MgZnSe2 (P63mc) was studied in PBE+D3(BJ), where its hole mass (harmonic mean over directions) equals 0.355 m_e.
CuPt-type In0.5Al0.5P was studied in HSE06@PBE, where its calculated smallest direct gap equals 2.174 eV. In experiments on In0.5Al0.5P (alloy, F-43m), the smallest direct gap is 2.61 eV (film, 6e+17 carriers per cm³, p-type cladding layer in laser structure, photoreflectance).
A film with its surfaces parallel to the (0001) planes of Sb (film thickness ~15 Å) was studied in PBEsol, where its work function equals 4.24 eV.
Within PBEsol, FeCoB (Fmmm, no. 69) is found to have a density of states within about 0.2 eV of the Fermi level of 0.812 states/eV per atom, a spin polarisation near the Fermi level of -19.07 % and a largest spin moment on one atom of 1.808 μB.
ordered BiAl0.5Ga0.5O3 (R3, no. 146) was studied in PBE, where its hole mass (harmonic mean over directions) equals 1.849 m_e, its shear modulus (Hill average) equals 48.20 GPa, its Young's modulus (Hill average) equals 126.2 GPa, its highest zone-centre vibration of the computed cell equals 665.1 cm⁻¹, its energy of mixing from BiGaO3 and BiAlO3 in the R3c structure equals 5.810 meV/atom and its Poisson's ratio (Hill average) equals 0.310.
Within r2SCAN, the Bi_Se defect (next to 3 Cd and 1 Zn) in ordered Cd0.5Zn0.5Se (P3m1, no. 156) (site fraction 1/16) (remark: doubtful: the moment doesn't fit the electron count, so bands are partly filled on this k-mesh) is found to have a net spin moment of the cell of 0.779 μB and a largest spin moment on one atom of 0.242 μB.
Within r2SCAN, Mn2CoPd (P4/mmm, no. 123) is found to have a density of states within about 0.2 eV of the Fermi level of 0.340 states/eV per atom, a mean Fermi velocity of 5.108 10⁵ m/s, a spin polarisation near the Fermi level of 37.71 % and a largest spin moment on one atom of 3.673 μB.
Within r2SCAN, a neutral Pb-on-Te antisite (next to 5 Pb and 1 Sn) in SnPbTe2 (P4/nmm) (32-atom cell) (remark: doubtful: the moment doesn't fit the electron count, so bands are partly filled on this k-mesh) is found to have a net spin moment of the cell of 0.815 μB and a largest spin moment on one atom of 0.199 μB.
Sb2Te3 (R-3m, no. 166) was studied in PET-MAD-S 1.6+D3(BJ) (machine-learned potential), where its formation energy equals -0.16 eV per atom. As measured, Sb2Te3 (R-3m) has a formation enthalpy of -56.5 kJ/mol (rhombohedral, 298 K).
The (001) surface of γ-TiCu (P4/nmm) (11.7 Å film) was studied in PBEsol, where its density of states at the Fermi level equals 1.256 states/eV per atom.
Within PBEsol, a (0001) film of AgMg3 (about 12 Å thick, with Cd for the outermost Ag) is found to have a calculated band gap of 0.00 eV.
CoRu (P4/mmm, no. 123) was studied in WC, where its magnetic moment equals 0.36 μB per atom.
Within bond-order (force field), ordered CdTe0.5Se0.5 (P-4m2, no. 115) is found to have a shear modulus (Hill average) of 18.79 GPa, a Young's modulus (Hill average) of 49.28 GPa, a highest zone-centre vibration of the computed cell of 218.4 cm⁻¹, an energy of mixing from CdTe and CdSe in the F-43m structure of 8.488 meV/atom, a Poisson's ratio (Hill average) of 0.312 and a longitudinal speed of sound in a polycrystal of 3.426 km/s.
Within PBE+D3(BJ), a free-standing 2D crystal of ordered Zr0.5Ti0.5Te2 (P2/m, no. 10) (number of layers: 2) is found to have a cleavage energy of 0.64 J/m².
Within mBJ, Pb3Se2Te (Immm, no. 71) is found to have a calculated widest gap near the Fermi level of 0.896 eV and a calculated gap between filled and empty levels of 0.896 eV.
YInAlN3 (Cm, no. 8) was studied in PBE (remark: doubtful), where its hole mass (harmonic mean over directions) equals 1.917 m_e.